[PBEsol ΔSCF on r2SCAN+rVV10 geometries] bare C54-TiSi2(001), O atom (in C6O5W; bonded to C; O-C 1.15 Å; one of 2 alike) of reacted W(CO)6 (split into C6O5W (on Si and Ti) and O (on Si and Ti)), coverage 0.64 per nm² (remark: its lab check passed, but had no case like this; the thin slab distorts; the surface is metastable, as it has a lower form; other products may be lower; a charge-transfer final state, so the main line may lie higher): core-level O 1s binding energy (from the Fermi level, calibrated to one measured line) = 532.78 eV
[optB88-vdW//rev-vdW-DF2] adlayer of cod on Al/Cu-terminated θ-CuAl2(101), 1.41 nm² cell, cod: 1,5-cyclooctadiene (remark: not checked against measurements; the surface itself rearranges; a forced packing, past saturation): mean adsorption energy per adsorbate (negative if bound) (5.0 per nm²) = 1.70 eV
[transition-state theory on PBEsol with r2SCAN+rVV10's prefactor] lone Mg ad-atom directly on InP(110), with no layer in between (remark: the same calculation in r2SCAN+rVV10 missed its lab check on barriers; the adatom is metastable, as it's lower once it enters or rearranges the surface): rate per path of hopping in the second easiest direction (25 °C) = 1.4e-07 s⁻¹, rate per path of hopping in the second easiest direction (100 °C) = 0.0013 s⁻¹, rate per path of hopping in the second easiest direction (250 °C) = 41 s⁻¹, rate per path of hopping in the second easiest direction (400 °C) = 13000 s⁻¹
[r2SCAN molecular dynamics] p(2×2)-reconstructed Ge(100) slab (initially adsorbate-free, tilted dimers) with HCl added at an areal density of 0.8 nm⁻², recoil ejection of H from the surface, kick along the outward normal to the H atom, which has 1 H-Ge bond to the surface and lies 0.52 Å below the highest atom, 1.28 nm² cell at 0 K, one trajectory after a recoil of 3.266 eV: kinetic energy of the H along the normal (at 2.28 fs) = 2.23 eV, kinetic energy of the H along the normal (at 5.35 fs) = 0.96 eV, kinetic energy of the H along the normal (at 10 fs) = 0.43 eV, kinetic energy of the H along the normal (at 16.69 fs) = 0.21 eV
[HSE06 on r2SCAN geometries] a-GaZnO (Ga:Zn = 1:2), O atom (bonded to 2 Ga and 1 Zn; 3.73 Å from the defect) at interstitial H (charge +1; as a hydroxyl; nearest metals Ga at 2.3 Å, Zn at 2.4 Å, Ga at 2.4 Å, Ga at 2.6 Å and Zn at 2.7 Å) (remark: such values missed their lab check; a learned potential made the glass): quadrupole coupling C_Q of ¹⁷O = 5.98 MHz
[r2SCAN] germanium dangling bond back-bonded to three germanium atoms near the interface of GeO₂ with Ge(001), 0.9 Å into the Ge from interface 1, total charge 0, reaction: Ge-H + NH3 → Ge-NH2 + H2 (remark: one path at one site in one model; a route with other bond changes is lower; an end point may not be fully relaxed; not checked against measurements): forward barrier = 1.84 eV, reverse barrier = 1.61 eV
[harmonic transition-state theory on optB88-vdW//rev-vdW-DF2] (CH₃)₂NNH₂* → CH₃N(CH₂)NH₂* + H* on Mo(110) precovered with 5.3 I/nm², 1.12 nm² cell (remark: the same calculation in rev-vdW-DF2 missed its lab check on clean surfaces' barriers; the barrier may be too high, as the path starts above the reactants' lowest state; any barrier to entering the layer is left out; may be too fast, as any rise to the separated fragments isn't counted): log10 of the reaction probability per collision from the gas (300 °C, if the layer doesn't block it) = -4.6
[PBEsol ΔSCF on HSE06 geometries] HfO₂ on (001) silicon, Hf atom (bonded to 7 O at 2.03 to 2.35 Å; 2.8 Å from the defect's centre; 3.1 Å into the amorphous HfO2 from the interface) at an O vacancy with added H (charge +1; 1.7 Å into the amorphous HfO2 from the interface) in a stack (remark: atoms' shifts narrowly missed their lab check; one small model of the interface; atoms move off their sites; the passivant doesn't stay bonded at the defect; the frozen core made Hf's shifts 21% too large in test molecules): core-level Hf 4f binding-energy shift (relative to the same atom without the defect) = 0.22 eV, initial-state part of the Hf 4f shift (relative to the same atom without the defect) = 0.29 eV, final-state (screening) part of the Hf 4f shift (relative to the same atom without the defect) = -0.07 eV
[r2SCAN on r2SCAN+rVV10 geometries] amorphous fluorinated silicon oxide (SiOF) with 7 at.% fluorine (simulation cell Si₃₆F₈O₆₈), reaction Si-O + HBr → Si-Br + H-O of one molecule with one Si-O bond, lowest found in a search over such bonds (remark: the same calculation in r2SCAN+rVV10 missed its lab check on reaction energies; the glass is a bond-switching model): reaction energy (from the free gas and the empty glass, negative if favourable) = 0.09 eV
[LAK on r2SCAN geometries] amorphous Ga-Zn oxide (Ga:Zn = 5:1), O atom (bonded to 2 Ga and 1 Zn; 3.47 Å from the defect) at an O vacancy with one H 2.2 Å away (charge -1; as H on metal; the missing O was bonded to 2 Ga and 1 Zn; the metals nearest to the vacant site are Ga at 1.4 Å, Ga at 1.6 Å, Zn at 2.4 Å, Ga at 2.7 Å and Zn at 3.1 Å) (remark: such values missed their lab check; a learned potential made the glass; metals trap two of the electrons; the sign means little, as η is near 1): quadrupole coupling C_Q of ¹⁷O = 4.34 MHz
[r2SCAN] Mo₃Al (Pm3̄n), Ru diffusion by exchange with a vacancy, on Mo's site, paired with a vacancy of Mo (remark: this method missed its lab check; an upper bound): activation energy of diffusion at a fixed vacancy concentration = 3.05 eV
[r2SCAN] 3C-SiC, N_C–Hᵢ pair, 3C polytype, charge 0, C2v symmetry, atom: the defect's H, with 4 Si as neighbours: on-site force constant (stiffest axis, with all other atoms held) = 9.77 eV/Å², on-site force constant (middle axis, with all other atoms held) = 7.48 eV/Å², on-site force constant (softest axis, with all other atoms held) = 6.57 eV/Å², harmonic zero-point energy with H less that with D = 78 meV
[r2SCAN] Al₃Nb (I4/mmm), Oᵢ–v_Nb pair, D022 structure (remark: not checked against measurements): formation energy relative to that of O's most stable site (extreme Al-rich limit, where a native defect costs no energy) = 0.00 eV, formation energy relative to that of O's most stable site (extreme Nb-rich limit, where a native defect costs no energy) = 1.33 eV, formation energy relative to that of O's most stable site (chemical potentials midway between their two extremes) = 0.00 eV
[ωB97X-D3(BJ)] gaseous TeMe(OtBu)⁺, doublet, cation of: (tert-butoxo)(methyl)tellurium: zero-point energy = 4.437 eV
[DD-PBE0 on HSE06 geometries] hexagonal La₂O₃, N_O–N_O pair, charge +2, spin 1, on the O site with 6 La at a mean 2.73 Å and the O site with 4 La at a mean 2.39 Å, about Cs symmetry, nucleus: N with 1 N at 1.26 Å and 3 La at 2.46 to 2.61 Å, part of the defect, 1.26 Å from the atom with the most spin (remark: the sign means little, as η is near 1): quadrupole coupling eQVzz/h of ¹⁴N = -0.51 MHz
[optB88-vdW//rev-vdW-DF2] H₂(ad) on a Rh(211) slab preloaded with 2.2 C5H4Et groups per nm², 1.78 nm² cell (remark: the same calculation in rev-vdW-DF2 missed its lab check on clean surfaces; it may split as it lands; the search may have missed a lower arrangement of the layer): adsorption energy (negative if bound) = -0.14 eV
[r2SCAN+rVV10] unsupported (010) thin film of brookite-phase TiO₂ with 6 cation layers, indexed on a 9.2 × 5.4 × 5.1 Å cell, with 2 HF taken up on each face per 47 Å² cell (remark: not checked against measurements; sensitive to the arrangement of H): effective coordination number in cation layer 1 (counted from the face with the higher vacuum level) = 5.0, effective coordination number in cation layer 2 (counted from the face with the higher vacuum level) = 5.6, effective coordination number in cation layer 3 (counted from the face with the higher vacuum level) = 5.8, effective coordination number in cation layer 4 (counted from the face with the higher vacuum level) = 5.8, effective coordination number in cation layer 5 (counted from the face with the higher vacuum level) = 5.6, effective coordination number in cation layer 6 (counted from the face with the higher vacuum level) = 5.0
[r2SCAN] alpha-Al₂O₃ (R3̄c), C_Al–C_O pair, in its lowest form at each charge (remark: not checked against measurements): transition level above valence band (0/-1) = 2.80 eV, pressure coefficient of the transition level's height above the valence band (0/-1) = 2 meV/GPa, pressure coefficient of the transition level's depth below the conduction band (0/-1) = 48 meV/GPa
[HSE06] normal Si-Si bond with an extra F atom near the interface of SiO₂ on the (001) face of Si₀.₇₅Ge₀.₂₅ strained to Si, 1.6 Å into the Si0.75Ge0.25 from interface 1 (remark: one site in one model; a metastable level; its depth differs with its charge; this method missed its lab check): transition level above valence band of Si0.75Ge0.25 (+1/0) = 0.85 eV, transition level above valence band of Si0.75Ge0.25 (0/-1) = 0.33 eV
[r2SCAN+rVV10] 3-atom Ni cluster on the bare, p(2×2)-reconstructed Si(100) surface with buckled dimers, lowest heaped or upright form (remark: an atom lies within the surface; the lowest form lies wholly beneath the top layer): shortest Ni-Ni distance within the cluster = 2.52 Å, shortest distance to a surface Si atom = 2.25 Å, net Bader charge on the cluster = -0.66 e, net Hirshfeld spin moment on the cluster = 0.0 μB, adhesion energy against the free cluster frozen in this shape (positive if bound) = 10.08 eV
[r2SCAN ΔSCF on r2SCAN+rVV10 geometries] ZrO₂(1̄11) (monoclinic, hydroxylated, bridging OH at 4.5 nm⁻²), Cl atom (in HCl; bonded to H, and to Zr of the surface; accepting an H bond from O, donating an H bond to O) of reacted SOCl2 (split into OS (on O and Zr), HCl (with H from the slab, on Zr) and Cl (on Zr)), coverage 0.75 per nm² (remark: its lab check passed, but had no case like this; other products may be lower): core-level Cl 2p3/2 binding energy (from the vacuum level of the adsorbate-free surface, calibrated to one measured line) = 204.92 eV
[harmonic transition-state theory on rev-vdW-DF2] reaction Ru(PhEt)(chd)* → Ru(chd)* + PhEt* on Ru(10-15) precovered with 5.9 NH per nm², 1.69 nm² cell, PhEt: ethylbenzene, chd: 1,3-cyclohexadiene (remark: this method missed its lab check on clean surfaces' barriers; a bond is so stretched that an adsorbate may be little more than its pieces; the layer rearranges into a higher form than its reference, and a lower one may exist; an adsorbate's ring lies on the surface, and has nearly left its metal; it may split as it lands; the search may have missed a lower arrangement of the layer; may be too fast, as any rise to the separated fragments isn't counted): log10 of the forward rate constant in s⁻¹ (200 °C) = 8.3, log10 of the forward rate constant in s⁻¹ (300 °C) = 9.1, log10 of the forward rate constant in s⁻¹ (400 °C) = 9.7
[HISS] hydrogen interstitial in low-density a-InGaZnO₄ with a density of 4.75 g cm⁻³ (remark: a learned potential made the glass; not checked against measurements; in r2SCAN it would probably ionise first at some sites; a larger cell would probably lower r2SCAN's barrier at some sites): standard deviation over sites of the lowest single-hop barrier (charge -1, from H on metal to a hydroxyl) = 0.41 eV
[r2SCAN] Ru2Al3 (I4/mmm), Sc on Al's site, the lowest of the inequivalent sites, rich limits set by the pure elements or spontaneous vacancies, ignoring other compounds (remark: not checked against measurements): solution energy (Ru-rich, Sc from bulk Sc) = -1.18 eV, solution energy (Al-rich, Sc from bulk Sc) = 0.10 eV